clean InP(110) surface, surface In atom (bonded to 3 P, and to N of the adsorbate; 0.1 Å below the adsorbate-free surface's top heavy atom; one of 2 alike) beside the adsorbed product of the step Hf(NMe2)4 → Hf(NMe2)3* + NMe2*, at a coverage of 0.68/nm²; r²SCAN+rVV10 (remark: the product may have lower forms); minimum bond distance r_min(In–P): 2.54 Å; In-P bond length (max): 2.66 Å; surface–adsorbate In–N bond length: 2.09 Å